DFT results

Within RPBE ΔSCF on r2SCAN+rVV10 geometries, a surface Co atom (bonded to 9 Co, and to Cl and W of the adsorbate; 0.2 Å above the adsorbate-free surface's top heavy atom; one of 3 alike) beside intact adsorbed WCl5 on pristine Co(0001) (coverage 1.19 × 10¹⁴ cm⁻²) (remark: its lab check passed, but had no case like this; about the mean of a spin-split line) is found to have a Co 2p3/2 core-level shift with respect to the substrate line of -0.14 eV.